Calculated properties

GGA-PBEsol predicts that Sn₂Mn₃V₃ in Pm, No. 6 (uniaxial strain ε = +1% along [010]) (remark: doubtful) has a net magnetic moment μ of 0.49 μB/atom.
GGA-PBEsol predicts that La2ScFeO6 in P4/mmm (on the lattice of La2ScAlO6) has a net magnetic moment μ of 0.23 μB/atom.
GGA-PBEsol predicts that Fe4Co5Pt in Cmmm has a net magnetic moment μ of 1.93 μB/atom.
LDA predicts that CrBr₂ (chromium(II) bromide) in P4₂/mnm, No. 136 has a net magnetic moment μ of 1.33 μB/atom.
GGA-PBE predicts that NiRhMnGe in F-43m, No. 216 has a net magnetic moment μ of 1.05 μB/atom.
GGA-PBE predicts that PrLiOS in P4/nmm has a net magnetic moment μ of 0.50 μB/atom.
HSEsol predicts that GaOsSr₂O₆ in Fm-3m, No. 225 (remark: not the ground state) has a net magnetic moment μ of 0.30 μB/atom.
PBE+U predicts that Ag3NiF6 in Fm-3m has a net magnetic moment μ of 0.10 μB/atom.